Computed values

| formula | system | theory | strain-induced change in total energy [meV per atom] | uniaxial stress (tension positive) [GPa] |
|---|---|---|---|---|
| low-cristobalite GaPO4 | -1.6% uniaxial strain along [010] | SevenNet-0 (machine-learned potential) | 0.431 | -0.549 |